Calculated properties

Q: What does DFT (PBE) give for neutral C at an interstitial site (C_i) in γ′-WCo3 (32-atom supercell) (remark: doubtful)?
A: The total spin magnetic moment of the cell is 1.512 μB.

Task: estimate the PBE+D4 result for the neutral H self-interstitial (H_i) in NaH6TeO6F (space group R3) (30-atom supercell) (remark: doubtful).
Answer: total spin magnetic moment of the cell 0.000 μB and largest on-site spin moment 0.000 μB

Task: estimate the DFT (PBEsol) result for a substitutional Ga impurity at the Si site (Ga_Si) (site 1 of 3) in ZrSiC2 (space group P3m1) (with 16.7% gallium) (remark: doubtful).
Answer: total spin magnetic moment of the cell 0.094 μB and largest on-site spin moment 0.036 μB

Task: estimate the r2SCAN meta-GGA result for a substitutional N impurity at the O site (N_O) (site 1 of 4) in HfZrSi2O8 (space group P-4m2) (with 12.5% nitrogen).
Answer: total spin magnetic moment of the cell 0.999 μB

Q: What does LDA+U give for neutral antisite Rh on the Mn sublattice (Rh_Mn) in spinel MnRh2O4 (28-atom supercell)?
A: The total spin magnetic moment of the cell is 2 μB and the largest on-site spin moment is 4.523 μB.

Task: estimate the r2SCAN meta-GGA result for a substitutional Cd impurity at the Cu site (Cd_Cu) in delafossite CuYO2 (space group R-3m) (with 14.3% cadmium).
Answer: total spin magnetic moment of the cell 0.997 μB and largest on-site spin moment 0.199 μB

Q: What does HSE06 hybrid DFT give for a substitutional As impurity at the Se site (As_Se) in MgZn2S2Se (space group P3m1) (1 in every 4, with +1.5% equibiaxial strain parallel to (0001) in the ordered crystal's frame) (remark: doubtful)?
A: The total spin magnetic moment of the cell is 0.000 μB and the largest on-site spin moment is 0.000 μB.

Q: What does DFT (PBEsol) give for a substitutional Zr impurity at the Lu site (Zr_Lu) (next to 6 S) in LuSF (space group R-3m) (with 12.5% zirconium) (remark: doubtful)?
A: The total spin magnetic moment of the cell is 0.122 μB and the largest on-site spin moment is 0.044 μB.